formula; system; method; remark; energy relative to the rock-salt phase [meV per formula unit]
16-formula-unit wurtzite CaO supercell with 8 Zn_Ca; one quasi-random realization, no residual stress; PBEsol; "not checked against measurements; the wurtzite cell's phonons weren't tested"; 15.1